SnSi7 (No. 10), P_Si center (site 5 of 7), on 1 of 28 sublattice sites
functional: r2SCAN
lattice parameter along the a axis: 6.837 Å
unit-cell edge length b: 3.949 Å
lattice constant c: 13.02 Å
average distance from the dopant site to its 4 nearest neighbors: 2.441 Å
ΔV_atom/V_atom: -0.495 %

CdCo2F6 (No. 162)
functional: HSE06
lattice parameter along the a axis: 5.330 Å
lattice constant c: 4.748 Å
crystal density: 4.894 g/cm3
average nearest-neighbor distance ⟨d_NN⟩: 2.069 Å
smallest interatomic separation: 2.045 Å

Sr3Mg2 (No. 127), Zr_Sr center (4-fold site), on 1 of 18 sublattice sites
functional: r2SCAN
remark: doubtful: the k-mesh, or the interpolation on it, may be too coarse
lattice parameter along the a axis: 8.915 Å
lattice constant c: 5.204 Å
average distance from the dopant site to its 4 nearest neighbors: 3.254 Å

AuGa2, (111) slab, film thickness ~10 Å
functional: PBEsol
lattice parameter along the a axis: 4.314 Å
average nearest-neighbor distance ⟨d_NN⟩: 2.622 Å

α-Zn3V2O8, Cu_V center, on 1 of 4 sublattice sites
functional: r2SCAN
lattice parameter along the a axis: 6.061 Å
unit-cell edge length b: 11.54 Å
lattice constant c: 8.287 Å
average distance from the dopant site to its 4 nearest neighbors: 1.835 Å
ΔV_atom/V_atom: 0.681 %

wurtzite ZnS (No. 186), W_Zn center, on 1 of 18 sublattice sites
functional: HSE06
lattice parameter along the a axis: 3.840 Å
lattice constant c: 6.287 Å
average distance from the dopant site to its 4 nearest neighbors: 2.354 Å
ΔV_atom/V_atom: 0.457 %

wolframite-type InTaO4, Lu_Ta center, on 1 of 4 sublattice sites
functional: HSE06
lattice parameter along the a axis: 4.811 Å
unit-cell edge length b: 5.899 Å
lattice constant c: 5.303 Å
average distance from the dopant site to its 6 nearest neighbors: 2.180 Å
ΔV_atom/V_atom: 3.974 %

FeCoNi (No. 62)
functional: PBEsol
lattice parameter along the a axis: 4.292 Å
unit-cell edge length b: 3.989 Å
lattice constant c: 7.449 Å
crystal density: 9.037 g/cm3
average nearest-neighbor distance ⟨d_NN⟩: 2.443 Å
smallest interatomic separation: 2.435 Å

SrMg2H6 (No. 162), Ca_Mg center, on 1 of 6 sublattice sites
functional: HSE06
lattice parameter along the a axis: 5.275 Å
lattice constant c: 5.117 Å
average distance from the dopant site to its 6 nearest neighbors: 2.190 Å
ΔV_atom/V_atom: 5.333 %

La4Sn3 (I-43d)
functional: r2SCAN
lattice parameter along the a axis: 9.847 Å

Ta3Ru (Pm-3n)
functional: r2SCAN
lattice parameter along the a axis: 5.134 Å

BaSe2O5 (C2/c)
functional: HSE06+D3
lattice parameter along the a axis: 14.92 Å
unit-cell edge length b: 4.848 Å
lattice constant c: 9.289 Å
crystal density: 4.668 g/cm3
average nearest-neighbor distance ⟨d_NN⟩: 1.830 Å
conventional unit cell angle β: 127.4 deg

Ti3InN (No. 65), B_N center, on 1 of 6 sublattice sites
functional: r2SCAN
lattice parameter along the a axis: 8.492 Å
unit-cell edge length b: 11.74 Å
lattice constant c: 3.105 Å
average distance from the dopant site to its 6 nearest neighbors: 2.150 Å
ΔV_atom/V_atom: 1.360 %

hexagonal MnCoGe (P63/mmc), V substituting for Mn, 1 in 12
functional: r2SCAN
lattice parameter along the a axis: 4.070 Å
lattice constant c: 5.301 Å
average distance from the dopant site to its 14 nearest neighbors: 2.689 Å
ΔV_atom/V_atom: -0.364 %

Si5Ge4Sn (No. 8), Ga_Sn center, on 1 of 5 sublattice sites
functional: r2SCAN
lattice parameter along the a axis: 13.17 Å
unit-cell edge length b: 3.956 Å
lattice constant c: 9.749 Å
average distance from the dopant site to its 4 nearest neighbors: 2.443 Å
ΔV_atom/V_atom: -0.918 %

Zr3GaO (Cmcm)
functional: r2SCAN
lattice parameter along the a axis: 3.484 Å
unit-cell edge length b: 11.17 Å
lattice constant c: 8.709 Å

hexagonal Sb2Te, Co_Sb center (site 3 of 3), on 1 of 24 sublattice sites
functional: r2SCAN+rVV10
lattice parameter along the a axis: 4.244 Å
lattice constant c: 17.67 Å
average distance from the dopant site to its 3 nearest neighbors: 2.551 Å
ΔV_atom/V_atom: -3.720 %

Ba2PbB6O12 (No. 148), Sr_Ba center, on 1 of 4 sublattice sites
functional: r2SCAN
lattice parameter along the a axis: 7.181 Å
lattice constant c: 18.61 Å
average distance from the dopant site to its 6 nearest neighbors: 2.617 Å
ΔV_atom/V_atom: -1.668 %

β-FeSi2, Pd_Si center (site 2 of 2), on 1 of 16 sublattice sites
functional: r2SCAN
lattice parameter along the a axis: 9.942 Å
unit-cell edge length b: 7.734 Å
lattice constant c: 7.800 Å
average distance from the dopant site to its 9 nearest neighbors: 2.512 Å
ΔV_atom/V_atom: 2.272 %

TiRu2Ni (No. 123)
functional: r2SCAN
lattice parameter along the a axis: 3.782 Å
lattice constant c: 3.669 Å
crystal density: 9.770 g/cm3
average nearest-neighbor distance ⟨d_NN⟩: 2.634 Å
average bond length from Ti to its 12 closest atoms: 2.648 Å

NbTeI3 (No. 13)
functional: r2SCAN+D3(BJ)
lattice parameter along the a axis: 7.166 Å
unit-cell edge length b: 7.476 Å
lattice constant c: 13.52 Å
crystal density: 5.574 g/cm3
average nearest-neighbor distance ⟨d_NN⟩: 2.795 Å
conventional unit cell angle β: 98.50 deg

HfCoNiGa (F-43m)
functional: r2SCAN
lattice parameter along the a axis: 6.043 Å

CaInN (No. 129)
functional: r2SCAN
lattice parameter along the a axis: 3.653 Å
lattice constant c: 8.208 Å

TiCo2Se3 (No. 11)
functional: r2SCAN+rVV10
lattice parameter along the a axis: 7.076 Å
unit-cell edge length b: 3.521 Å
lattice constant c: 9.679 Å
crystal density: 5.696 g/cm3
average nearest-neighbor distance ⟨d_NN⟩: 2.402 Å
conventional unit cell angle β: 103.2 deg